First-principles data

compound, space group, case, functional, remark, maximum zone-center phonon frequency (no LO-TO splitting) [cm⁻¹]
Cd₃ZnSTe₃, R3m, +3% isotropic strain within the (112̄0) plane, PET-OMat-S+D3(BJ) (machine-learned potential), without LO-TO splitting, 254
Sr2NH, P-3m1, on the lattice of Ba2NH, PET-MAD-S 1.6 (machine-learned potential), without LO-TO splitting, 597